DFT results

ZrMoZn4 (space group F-43m, No. 216) by DFT-r2SCAN => lattice constant a 7.103 Å, density 8.315 g/cm³, mean distance to the nearest neighbour 2.646 Å
CoPtSi4 (space group P4/mmm, No. 123) by DFT-r2SCAN => lattice constant a 3.815 Å, lattice constant c 5.805 Å, density 7.200 g/cm³, mean distance to the nearest neighbour 2.343 Å, shortest distance from Pt to its first shell of neighbours 2.485 Å, longest distance from Pt to its first shell of neighbours 2.485 Å